Simulation summary

SrPbHf2O6 (space group Imm2)
functional: AM05
effective mass of electrons: 0.46 m_e